Computed values

With DFT (r2SCAN), we obtain for orthorhombic CSeV3 [Cmcm, no. 63] a formation energy of -0.53 eV/atom.

With the study of a defect (r2SCAN+rVV10, along one configuration coordinate), we obtain for Rh_Ta in orthorhombic As3Ba3OTa [Pnma, no. 62] a width of the defect's emission band at half its height, at 300 K of 0.28 eV and a defect's Huang-Rhys factor of 11.3.

Calculations on monoclinic AuCs16Cu15Se16 [C2/m, no. 12] with HSEsol yield a computed band gap with spin-orbit coupling of 2.36 eV, a density of 4.82 g/cm³ and an energy above competing phases of 29 meV/atom.

Calculations on 2H-cadmium iodide with r2SCAN+rVV10 yield a magnetic moment of 0.00 μB/atom.